Within SCAN, hexagonal tungsten mononitride (#187) (remark: doubtful: it includes the strain energy of another functional's geometry) is found to have a relative total energy (Pnma phase taken as zero) of 107.8 meV atom⁻¹.
Ta6Te3S (Amm2) (at 4 GPa) was studied in rev-vdW-DF2, where its computed electronic band gap equals 0.00 eV.